Calculated properties

| Formula | Space group | Method | Remark | Energy of mixing from KLaSSe and KLaSTe in the R3m structure [meV/atom] |
|---|---|---|---|---|
| K3La3S3TeSe2 | Cm | HSE06 | doubtful: it includes the strain energy of another functional's geometry | 3.902 |